Computed values

orthorhombic CdSeO<sub>4</sub> (space group Pmn2<sub>1</sub>)
functional: r2SCAN
isochoric specific heat at 298 K: 0.438 J/(g K)

tetragonal Cu<sub>2</sub>ZnGeTe<sub>4</sub> (space group I-4)
functional: r2SCAN + spin-orbit coupling
remark: The undoped crystal's own electrons and holes change the coefficient by 10 μV/K or more up to 10²⁰ per cm³ at 300 K, up to 10²⁰ at 600 K and up to 10²⁰ at 900 K, and the second set's often at heavier doping and lower temperature too. Those values, of which some even have their sign reversed, hang on the overlap, and on giving electrons and holes the same relaxation time. r2SCAN can close a real gap. HSE06 gives these bands a gap of 0.37 eV
undoped conductivity over relaxation time (300 K): 3.7 ×10¹⁸ per Ω m s
undoped conductivity over relaxation time (600 K): 6.0 ×10¹⁸ per Ω m s
undoped conductivity over relaxation time (900 K): 9.1 ×10¹⁸ per Ω m s

zinc-blende InSb (space group F-43m)
functional: HSE06 + spin-orbit coupling
undoped Seebeck coefficient (300 K): -164 μV/K
undoped Seebeck coefficient (600 K): -101 μV/K
undoped Seebeck coefficient (900 K): -88 μV/K

orthorhombic LaYS<sub>3</sub> (space group Pnma)
functional: r2SCAN
electron Frohlich coupling: 1.21
electron polaron binding: 45 meV
electron polaron mass: 0.58 m_e
mean longitudinal polar phonon: 37 meV